Calculated properties

CrCu3 (space group Pm-3m, #221) was studied in WC, where its magnetic moment equals 0.00 μB/atom.
Within AM05+U, Ba2IrZnO6 (space group Fm-3m) (remark: not the ground state) is found to have a magnetic moment of 0.24 μB/atom.
Within DFT-r2SCAN, V3Al (space group Pm-3n, #223) (-0.75% uniaxial strain parallel to [110]) is found to have a magnetic moment of 0.00 μB/atom.
Within rMS-RPBEl, Ru2Rh2Co (space group Immm, #71) is found to have a magnetic moment of 0.29 μB/atom.